| formula | symmetry | method | volume [Å³ per atom] |
|---|---|---|---|
| Cu2O(SeO3) (copper oxyselenite) | C2/m, monoclinic | r2SCAN+U | 14.7 |